| Crystal | Space group | Functional | Result |
|---|---|---|---|
| YAu2Sn | P63/mmc | r²SCAN | avg. Bader charge (Y) 1.84 e; avg. Bader charge (Au) -1.02 e; avg. Bader charge (Sn) 0.21 e |
| LaMgInSn | Pmmm | r²SCAN | ε′(633 nm) -12; imaginary part of the dielectric function at 633 nm 19 |
| NaLiFe(PO4)F | Pnma | r²SCAN+U | electron effective mass mn* (density of states) 9.1 mₑ; effective density of states at the conduction band edge at 300 K 6.9e+20 per cm³; CB1–CB2 separation within the CBM spin channel 0.00 eV; energy separation to the opposite-spin conduction band minimum 0.23 eV; hole eff. mass 10 mₑ; hole DOS effective mass 8.8 mₑ |
| PuTc4As2 | Cmmm | r²SCAN | n(Pu 6d) per atom summed over filled states 2.4; n(Pu 5f) per atom summed over filled states 5.4; centroid of the occupied Pu 5f PDOS (EF = 0) -1.03 eV; n(Tc 4d) per atom summed over filled states 6.1; centroid of the occupied Tc 4d PDOS (EF = 0) -2.62 eV; n(As 4s) per atom summed over filled states 1.4 |
| Zr3TiSi4 | Pm | r²SCAN | atomic volume 17 Å³/atom |
| KAl(SO4)2 | C2/m | r²SCAN+SOC | magnitude of the valence-band spin splitting 0.00 meV; valence-band spin-splitting coefficient α 0.00 eV Å; CB spin splitting 0.00 meV; conduction-band spin-splitting coefficient α 0.00 eV Å |
| Cs2HgSnI4 | C2/m | r²SCAN+rVV10 | n(Sn 5p) per atom summed over filled states 1.6; n(I 5p) per atom summed over filled states 5.5; occupied I 5p band center relative to the valence band maximum -1.60 eV |
| AlCr2VO6 | R3 | r²SCAN+U | elastic tensor component C15 8.9 GPa |